Computed values

Na7CaSi8O7N9 (P1); r2SCAN+rVV10; self-trapped hole (STH) binding energy: 0.93 eV; energy of the self-trapped hole level above the valence band maximum: 1.91 eV
NiAs-type BaO; DFT-r2SCAN; self-trapped hole (STH) binding energy: 0.20 eV; energy of the self-trapped hole level above the valence band maximum: 1.10 eV
monoclinic Al2Si2O7 (C2/c, monoclinic); DFT-r2SCAN; self-trapped hole (STH) binding energy: 0.94 eV; energy of the self-trapped hole level above the valence band maximum: 2.44 eV; depth of the small hole polaron state localised on oxygen: 2.44 eV
Na2Ge2O5 (P21/c); DFT-r2SCAN; self-trapped hole (STH) binding energy: 1.04 eV; energy of the self-trapped hole level above the valence band maximum: 2.31 eV
triclinic Ga5V5O20·H2O (P1, triclinic); DFT-r2SCAN; self-trapped hole (STH) binding energy: 1.46 eV; energy of the self-trapped hole level above the valence band maximum: 3.02 eV; depth of the small hole polaron state localised on oxygen: 3.02 eV
monoclinic K2(SH)(SeH) (Pm, monoclinic); r2SCAN+rVV10; self-trapped hole (STH) binding energy: 0.51 eV; energy of the self-trapped hole level above the valence band maximum: 2.05 eV
NaGaGeO4 (Pna21); DFT-r2SCAN; self-trapped hole (STH) binding energy: 0.97 eV; energy of the self-trapped hole level above the valence band maximum: 2.36 eV
natisite-type Na2TiGeO5; DFT-r2SCAN; self-trapped hole (STH) binding energy: 0.51 eV; energy of the self-trapped hole level above the valence band maximum: 1.63 eV
orthorhombic Li3Tc2O8F (Pnma, orthorhombic); r2SCAN+rVV10; self-trapped hole (STH) binding energy: 0.63 eV; energy of the self-trapped hole level above the valence band maximum: 1.89 eV
monoclinic BiTa3O9 (bismuth tantalum oxide) (P2_1/m, monoclinic); DFT-r2SCAN; self-trapped hole (STH) binding energy: 0.65 eV; energy of the self-trapped hole level above the valence band maximum: 2.01 eV
rhombohedral BeGa2O4 (beryllium gallium oxide) (R-3, rhombohedral); DFT-r2SCAN; self-trapped hole (STH) binding energy: 0.77 eV; energy of the self-trapped hole level above the valence band maximum: 1.94 eV
cristobalite-type BAsO4; DFT-r2SCAN; self-trapped hole (STH) binding energy: 0.92 eV; energy of the self-trapped hole level above the valence band maximum: 2.37 eV
calcite-type MgCO3; r2SCAN+rVV10; self-trapped hole (STH) binding energy: 0.84 eV; energy of the self-trapped hole level above the valence band maximum: 2.13 eV
triclinic Mg11Ga18S36 (magnesium gallium sulfide) (P1, triclinic); DFT-r2SCAN; self-trapped hole (STH) binding energy: 1.06 eV
monoclinic (CO2)(TeF6) (P2/m, monoclinic); r2SCAN+rVV10; self-trapped hole (STH) binding energy: 0.37 eV; energy of the self-trapped hole level above the valence band maximum: 1.21 eV
Ge2Ta2O9 (C2/c); DFT-r2SCAN; self-trapped hole (STH) binding energy: 0.52 eV; energy of the self-trapped hole level above the valence band maximum: 1.74 eV
hexagonal Sr10V6O25 (strontium vanadium oxide) (P-6, hexagonal); DFT-r2SCAN; self-trapped hole (STH) binding energy: 0.85 eV; energy of the self-trapped hole level above the valence band maximum: 1.70 eV
tetragonal Na2CdSiS4 (I-42m, tetragonal); DFT-r2SCAN; self-trapped hole (STH) binding energy: 0.04 eV; energy of the self-trapped hole level above the valence band maximum: 0.70 eV
monoclinic K23In(CN2)12 (Cm, monoclinic); DFT-r2SCAN; self-trapped hole (STH) binding energy: 1.16 eV; energy of the self-trapped hole level above the valence band maximum: 2.69 eV
tetragonal CO2 (P4_2/mnm, tetragonal); r2SCAN+rVV10; self-trapped hole (STH) binding energy: 0.04 eV; energy of the self-trapped hole level above the valence band maximum: 0.53 eV
RbSbO3 (Pn-3); r2SCAN+rVV10; self-trapped hole (STH) binding energy: 1.05 eV; energy of the self-trapped hole level above the valence band maximum: 2.13 eV
cubic LiGa2Al3O8 (lithium gallium aluminum oxide) (P4_332, cubic); DFT-r2SCAN; self-trapped hole (STH) binding energy: 0.82 eV; energy of the self-trapped hole level above the valence band maximum: 2.09 eV
triclinic K8Zn8Mo12O47(O2) (P1, triclinic); DFT-r2SCAN; self-trapped hole (STH) binding energy: 1.48 eV; energy of the self-trapped hole level above the valence band maximum: 3.19 eV
monoclinic LiAlSi2N4 (Pc, monoclinic); DFT-r2SCAN; self-trapped hole (STH) binding energy: 0.38 eV; energy of the self-trapped hole level above the valence band maximum: 1.35 eV
triclinic LiTeOF5 (P1, triclinic); DFT-r2SCAN; self-trapped hole (STH) binding energy: 1.52 eV; energy of the self-trapped hole level above the valence band maximum: 3.14 eV
Na8Al6HSi6O26F (P1); DFT-r2SCAN; self-trapped hole (STH) binding energy: 1.72 eV; energy of the self-trapped hole level above the valence band maximum: 3.48 eV
monoclinic Li3Cu2Al5S10 (lithium copper aluminum sulfide) (P2_1, monoclinic); DFT-r2SCAN; self-trapped hole (STH) binding energy: 0.12 eV; energy of the self-trapped hole level above the valence band maximum: 0.32 eV
triclinic Li7Cu(SO4)4·4H2O (P1, triclinic); DFT-r2SCAN; self-trapped hole (STH) binding energy: 1.26 eV; energy of the self-trapped hole level above the valence band maximum: 2.78 eV
orthorhombic B2O3 (Cmcm, orthorhombic); r2SCAN+rVV10; self-trapped hole (STH) binding energy: 0.69 eV; energy of the self-trapped hole level above the valence band maximum: 2.06 eV
monoclinic K2TiO2(O2) (C2/c, monoclinic); DFT-r2SCAN; self-trapped hole (STH) binding energy: 1.42 eV; energy of the self-trapped hole level above the valence band maximum: 2.92 eV
rhombohedral Rb15Ga(BF4)Br15 (R3m, rhombohedral); r2SCAN+rVV10; self-trapped hole (STH) binding energy: 1.41 eV; energy of the self-trapped hole level above the valence band maximum: 2.93 eV
triclinic HfSn3F12 (hafnium tin fluoride) (P-1, triclinic); DFT-r2SCAN; self-trapped hole (STH) binding energy: 1.70 eV; energy of the self-trapped hole level above the valence band maximum: 3.45 eV